Simulation summary

Within LDA (rigid bands), the Cl/H-terminated Si2Ge2 slab strained by −1% with an areal electron density of 15×10¹² cm⁻² is found to have a V_G of 0.633 V and a t_CET of 1.61 nm.